Simulation summary

| crystal | system | method | remark | result |
|---|---|---|---|---|
| HfO₂(1̄11) (monoclinic, clean surface) | surface Hf atom (bonded to 6 O, and to N of the adsorbate; 0.9 Å below the adsorbate-free surface's top heavy atom; one of 3 alike) beside the adsorbed product of the step Ta(NMe2)5 → Ta(NMe2)4* + NMe2*, coverage 0.76 × 10¹⁴ cm⁻² | r²SCAN on r²SCAN+rVV10 geometries | the product may have lower forms | ground-state q_Bader(Hf) 2.61 e; QTAIM charge of Hf in the presence of the core hole, including the hole's charge 2.73 e; initial-state Hf 4f7/2 CLS range over like atoms (max − min) 0.28 eV |
| organosilicate glass (SiCOH) with CH3/Si = 1/3 (Si₃₀C₁₀O₅₅H₃₀ model) | reaction Si-CH3 + H2S → Si-SH + CH4 of one molecule with one Si-CH3 bond, one bond chosen as representative, 1.84 Å long, coordination 3 O + 1 C at the attacked Si and 3 H + 1 Si at the leaving C, angles to the bond at that C 110°, 111°, 111° | r²SCAN+rVV10 | the glass is a bond-switching model | zero-point energy correction to the pre-reaction complex energy (relative to the free gas and the empty glass) 0.03 eV; ZPE correction to the reaction energy (relative to the free gas and the empty glass, by-product removed to the gas phase) 0.07 eV |